DFT results

We ran r2SCAN on an O atom (bonded to 1 In, 1 Ga and 1 Zn; 2.89 Å from the defect) at interstitial H (charge +1; as a hydroxyl; nearest metals Zn at 2.4 Å, Zn at 2.4 Å, In at 2.5 Å, Ga at 2.6 Å and Ga at 2.9 Å) in a-InGaZnO4 cooled at a rate of 3 × 10¹² K/s (remark: such values missed their lab check; a learned potential made the glass; includes a lasting rearrangement of the glass) and found that its ¹⁷O quadrupolar coupling constant C_Q is 3.48 MHz and its quadrupole asymmetry parameter η is 0.55.
When an O atom (bonded to 4 In; 3.21 Å from the defect) at an O vacancy (charge 0; the missing O was bonded to 3 In; nearest metals In at 1.9 Å, In at 2.0 Å, In at 2.3 Å, In at 3.5 Å and In at 3.8 Å) in amorphous multicomponent oxide with In, Ga and Zn cations in a mole ratio of 10:1:1 is calculated with HSE06 on r2SCAN geometries (remark: such values missed their lab check; a learned potential made the glass; it may ionize in a larger cell), the ¹⁷O quadrupolar coupling constant C_Q is 1.38 MHz.
When an O atom (bonded to 1 Ga and 3 Zn at 1.87 to 2.12 Å) in amorphous Ga-Zn oxide (Ga:Zn = 1:1) (defect-free, quenched sample 1) is calculated with r2SCAN with semicore states (remark: such values missed their lab check; a learned potential made the glass), the ¹⁷O quadrupolar coupling constant C_Q is 2.24 MHz.
We ran LAK on r2SCAN geometries on an O atom (bonded to 4 In; 2.88 Å from the defect) at an O vacancy (charge 0; the missing O was bonded to 3 In; nearest metals In at 1.8 Å, In at 2.2 Å, In at 2.3 Å, In at 2.8 Å and Ga at 3.8 Å) in amorphous In-Ga-O with In:Ga = 3:1 (remark: such values missed their lab check; a learned potential made the glass) and found that its ¹⁷O quadrupolar coupling constant C_Q is 3.42 MHz.
We ran LAK on r2SCAN geometries on an O atom (bonded to 3 In and 1 Ga; 2.78 Å from the defect) at an O vacancy holding two H (charge +2; as one H on metal and a hydroxyl; the missing O was bonded to 3 In and 1 Zn; nearest metals In at 2.0 Å, Zn at 2.1 Å, In at 2.3 Å, In at 2.7 Å and Ga at 3.1 Å) in amorphous multicomponent oxide with In, Ga and Zn cations in a mole ratio of 4:2:3 (remark: such values missed their lab check; a learned potential made the glass) and found that its ¹⁷O quadrupolar coupling constant C_Q is 2.13 MHz.
We ran r2SCAN on an O atom (bonded to 3 In and 1 Zn at 2.08 to 2.23 Å) in amorphous multicomponent oxide with In, Ga and Zn cations in a mole ratio of 5:1:3 (defect-free, quenched sample 1) (remark: such values missed their lab check; a learned potential made the glass) and found that its ¹⁷O quadrupolar coupling constant C_Q is -3.69 MHz and its quadrupole asymmetry parameter η is 0.37.
When an O atom (bonded to 3 Ga; 3.62 Å from the defect) (the higher in coupling of 2 such) at interstitial H (charge -1; as a hydroxyl; nearest metals Ga at 2.4 Å, Ga at 2.7 Å, Ga at 2.8 Å, Ga at 2.9 Å and Ga at 3.1 Å) in amorphous Ga2O3 is calculated with LAK on r2SCAN geometries (remark: such values missed their lab check; a learned potential made the glass; metals trap two of the electrons, and in HSE06 such forms are almost never as stable as charge +1), the ¹⁷O quadrupolar coupling constant C_Q is 5.80 MHz.
When an O atom (bonded to 3 Ga; 3.77 Å from the defect) at interstitial H (charge -1; as a hydroxyl; nearest metals Ga at 2.5 Å, Ga at 2.5 Å, Zn at 2.6 Å, Zn at 2.7 Å and Ga at 3.1 Å) in amorphous Ga-Zn-O with Ga:Zn = 2:1 is calculated with r2SCAN (remark: such values missed their lab check; a learned potential made the glass; metals trap two of the electrons, and in HSE06 such forms are almost never as stable as charge +1; includes a lasting rearrangement of the glass), the ¹⁷O quadrupolar coupling constant C_Q is 6.76 MHz and the quadrupole asymmetry parameter η is 0.20.
When an O atom (bonded to 2 In and 1 Ga at 1.83 to 2.15 Å) in amorphous multicomponent oxide with In, Ga and Zn cations in a mole ratio of 2:2:1 (defect-free, quenched sample 4) is calculated with r2SCAN with semicore states (remark: such values missed their lab check; a learned potential made the glass), the ¹⁷O quadrupolar coupling constant C_Q is -4.63 MHz.
We ran HSE06 on r2SCAN geometries on an O atom (bonded to 3 In; 2.81 Å from the defect) at an O vacancy holding one H (charge +1; as H on metal; the missing O was bonded to 3 In and 1 Ga; nearest metals Ga at 1.9 Å, In at 2.2 Å, In at 2.4 Å, In at 2.5 Å and Ga at 3.4 Å) in amorphous multicomponent oxide with In, Ga and Zn cations in a mole ratio of 2:1:2 (remark: such values missed their lab check; a learned potential made the glass) and found that its ¹⁷O quadrupolar coupling constant C_Q is -4.41 MHz.
We ran LAK on r2SCAN geometries on an O atom (bonded to 3 Ga; 2.49 Å from the defect) at an O vacancy holding two H (charge +2; as one H on metal and a hydroxyl; the missing O was bonded to 1 In and 2 Ga; nearest metals Ga at 1.6 Å, Ga at 2.0 Å, In at 2.6 Å, Ga at 3.2 Å and Ga at 3.3 Å) in amorphous multicomponent oxide with In, Ga and Zn cations in a mole ratio of 1:4:1 (remark: such values missed their lab check; a learned potential made the glass) and found that its ¹⁷O quadrupolar coupling constant C_Q is 5.58 MHz.
When an O atom (bonded to 3 In and 1 Zn at 2.01 to 2.34 Å) in amorphous multicomponent oxide with In, Ga and Zn cations in a mole ratio of 4:1:1 (defect-free, quenched sample 3) is calculated with HSE06 on r2SCAN geometries (remark: such values missed their lab check; a learned potential made the glass), the ¹⁷O quadrupolar coupling constant C_Q is 2.88 MHz.
When an O atom (bonded to 2 In and 1 Ga; 3.66 Å from the defect) at interstitial H (charge -1; as H on metal; nearest metals In at 1.9 Å, In at 2.0 Å, Ga at 3.2 Å, Ga at 3.3 Å and In at 3.3 Å) in amorphous multicomponent oxide with In, Ga and Zn cations in a mole ratio of 2:1:1 is calculated with HSE06 on r2SCAN geometries (remark: such values missed their lab check; a learned potential made the glass; usually not the lowest form at this charge), the ¹⁷O quadrupolar coupling constant C_Q is 4.88 MHz.
When an O atom (bonded to 2 In and 1 Ga at 1.87 to 2.21 Å) in amorphous multicomponent oxide with In, Ga and Zn cations in a mole ratio of 3:2:1 (defect-free, quenched sample 2) is calculated with r2SCAN (remark: such values missed their lab check; a learned potential made the glass), the ¹⁷O quadrupolar coupling constant C_Q is 3.86 MHz and the quadrupole asymmetry parameter η is 0.51.
When an O atom (bonded to 1 In, 2 Ga and 1 Zn; 2.85 Å from the defect) at interstitial H (charge -1; as a hydroxyl; nearest metals Ga at 2.4 Å, Zn at 2.5 Å, Zn at 2.5 Å, In at 2.6 Å and Ga at 2.8 Å) in amorphous multicomponent oxide with In, Ga and Zn cations in a mole ratio of 1:2:1 is calculated with r2SCAN (remark: such values missed their lab check; a learned potential made the glass; metals trap two of the electrons, and in HSE06 such forms are almost never as stable as charge +1; the sign means little, as η is near 1), the ¹⁷O quadrupolar coupling constant C_Q is 3.66 MHz and the quadrupole asymmetry parameter η is 0.92.
We ran LAK on r2SCAN geometries on an O atom (bonded to 2 In and 2 Zn; 3.76 Å from the defect) at interstitial H (charge +1; as a hydroxyl; nearest metals In at 2.6 Å, In at 2.6 Å, In at 2.7 Å, In at 3.1 Å and In at 3.3 Å) in amorphous multicomponent oxide with In, Ga and Zn cations in a mole ratio of 3:1:2 (remark: such values missed their lab check; a learned potential made the glass) and found that its ¹⁷O quadrupolar coupling constant C_Q is -2.84 MHz.
When an O atom (bonded to 4 Zn; 2.99 Å from the defect) at an O vacancy holding one H (charge -1; as H on metal; the missing O was bonded to 1 Ga and 2 Zn; nearest metals Zn at 1.8 Å, Zn at 2.1 Å, Zn at 2.7 Å, Zn at 2.7 Å and Ga at 2.9 Å) in amorphous Ga-Zn-O with Ga:Zn = 1:5 is calculated with r2SCAN (remark: such values missed their lab check; a learned potential made the glass; metals trap two of the electrons, and in HSE06 such forms are almost never as stable as charge +1), the ¹⁷O quadrupolar coupling constant C_Q is -1.59 MHz and the quadrupole asymmetry parameter η is 0.78.
When an O atom (bonded to 1 In and 2 Ga; 2.86 Å from the defect) at interstitial H (charge -1; as a hydroxyl; nearest metals Ga at 2.5 Å, Ga at 2.6 Å, Ga at 2.6 Å, In at 2.9 Å and In at 2.9 Å) in amorphous In-Ga-Zn oxide (In:Ga:Zn = 2:3:1) is calculated with r2SCAN (remark: such values missed their lab check; a learned potential made the glass; it may ionize in a larger cell; metals trap two of the electrons, and in HSE06 such forms are almost never as stable as charge +1), the ¹⁷O quadrupolar coupling constant C_Q is 4.70 MHz and the quadrupole asymmetry parameter η is 0.42.
When an O atom (bonded to 3 Ga at 1.86 to 1.89 Å) (the lower in coupling of 2 such) in amorphous multicomponent oxide with In, Ga and Zn cations in a mole ratio of 1:3:2 (defect-free, quenched sample 4) is calculated with r2SCAN (remark: such values missed their lab check; a learned potential made the glass), the ¹⁷O quadrupolar coupling constant C_Q is 5.99 MHz and the quadrupole asymmetry parameter η is 0.24.
We ran LAK on r2SCAN geometries on an O atom (bonded to 1 In and 2 Ga; to 2 In and 2 Ga without the defect; 2.99 Å from the defect) at interstitial H (charge -1; as a hydroxyl; nearest metals Ga at 2.4 Å, Ga at 2.5 Å, Ga at 2.5 Å, Ga at 2.8 Å and In at 2.9 Å) in amorphous In-Ga-O with In:Ga = 1:1 (remark: such values missed their lab check; a learned potential made the glass; it may ionize in a larger cell; metals trap two of the electrons, and in HSE06 such forms are almost never as stable as charge +1; includes a lasting rearrangement of the glass) and found that its ¹⁷O quadrupolar coupling constant C_Q is 4.38 MHz.
When an O atom (bonded to 1 In and 2 Ga at 1.83 to 2.13 Å) in amorphous In-Ga oxide (In:Ga = 2:1) (defect-free, quenched sample 1) is calculated with LAK on r2SCAN geometries (remark: such values missed their lab check; a learned potential made the glass), the ¹⁷O quadrupolar coupling constant C_Q is 5.38 MHz.
We ran r2SCAN on an O atom (bonded to 2 In, 1 Ga and 1 Zn; 3.52 Å from the defect) at interstitial H (charge +1; as a hydroxyl; nearest metals Zn at 2.5 Å, Zn at 2.5 Å, In at 2.7 Å, Zn at 2.7 Å and In at 3.0 Å) in amorphous multicomponent oxide with In, Ga and Zn cations in a mole ratio of 2:1:3 (remark: such values missed their lab check; a learned potential made the glass) and found that its ¹⁷O quadrupolar coupling constant C_Q is 2.69 MHz and its quadrupole asymmetry parameter η is 0.16.
We ran r2SCAN on an O atom (bonded to 4 In; 3.96 Å from the defect) at interstitial H (charge -1; as H on metal; nearest metals In at 1.9 Å, In at 2.1 Å, In at 2.9 Å, In at 3.2 Å and In at 3.7 Å) in amorphous multicomponent oxide with In, Ga and Zn cations in a mole ratio of 3:1:1 (remark: such values missed their lab check; a learned potential made the glass; usually not the lowest form at this charge; includes a lasting rearrangement of the glass) and found that its ¹⁷O quadrupolar coupling constant C_Q is 2.96 MHz and its quadrupole asymmetry parameter η is 0.79.
We ran LAK on r2SCAN geometries on an O atom (bonded to 1 In and 3 Zn; 3.84 Å from the defect) at interstitial H (charge +1; as a hydroxyl; nearest metals In at 2.5 Å, In at 2.7 Å, In at 2.7 Å, Zn at 2.8 Å and Zn at 3.0 Å) in amorphous multicomponent oxide with In, Ga and Zn cations in a mole ratio of 5:1:6 (remark: such values missed their lab check; a learned potential made the glass) and found that its ¹⁷O quadrupolar coupling constant C_Q is -3.01 MHz.
We ran HSE06 on r2SCAN geometries on an O atom (bonded to 3 In; 1.84 Å from the defect) at interstitial H (charge +1; as a hydroxyl; nearest metals In at 2.7 Å, In at 2.7 Å, In at 2.8 Å, In at 3.1 Å and In at 3.3 Å) in glassy In2O3 (remark: such values missed their lab check; a learned potential made the glass; includes a lasting rearrangement of the glass) and found that its ¹⁷O quadrupolar coupling constant C_Q is -4.24 MHz.
When an O atom (bonded to 4 Zn at 1.98 to 2.20 Å) in amorphous In-Zn-O with In:Zn = 1:3 (defect-free, quenched sample 1) is calculated with r2SCAN (remark: such values missed their lab check; a learned potential made the glass), the ¹⁷O quadrupolar coupling constant C_Q is -2.26 MHz and the quadrupole asymmetry parameter η is 0.54.
We ran HSE06 on r2SCAN geometries on an O atom (neighbours Ga at 1.92 Å (which has 4 O), Zn at 1.99 Å (4 O), Zn at 2.06 Å (4 O), In at 2.28 Å (6 O); 2.36 Å from the defect) at an O vacancy holding one H (charge +1; as H on metal; the missing O was bonded to 2 Ga and 1 Zn; nearest metals Ga at 1.7 Å, Ga at 1.9 Å, Zn at 2.0 Å, In at 3.2 Å and Zn at 3.4 Å) in amorphous In-Ga-Zn oxide (In:Ga:Zn = 1:1:2) (remark: such values missed their lab check; a learned potential made the glass) and found that its ¹⁷O quadrupolar coupling constant C_Q is 2.43 MHz and its quadrupole asymmetry parameter η is 0.21.
We ran LAK on r2SCAN geometries on an O atom (bonded to 2 In and 1 Ga; to 2 In and 2 Ga without the defect; 1.49 Å from the defect) at an O vacancy (charge +2; the missing O was bonded to 1 In and 2 Ga; nearest metals In at 1.9 Å, Ga at 2.0 Å, Ga at 2.1 Å, In at 3.3 Å and In at 3.4 Å) in amorphous In-Ga-O with In:Ga = 1:2 (remark: such values missed their lab check; a learned potential made the glass; includes a lasting rearrangement of the glass) and found that its ¹⁷O quadrupolar coupling constant C_Q is 7.38 MHz.